Na5Hg2 in Ibam / DFT (PBE) / E_form: -0.2 eV atom⁻¹; vs measured: Na5Hg2 (phase not stated): formation enthalpy -93.8 kJ/mol
PdCl3 in Immm / r2SCAN+rVV10 / E_form: -0.6 eV atom⁻¹
CdI2-type MgBr2 / r2SCAN+rVV10 / E_form: -1.7 eV atom⁻¹; vs measured: formation enthalpy -123.7 kcal/mol, or -1.788 eV/atom (CdI2 type, 298 K)
Sr2Mg2ON2 in R-3m / r2SCAN meta-GGA / E_form: -1.5 eV atom⁻¹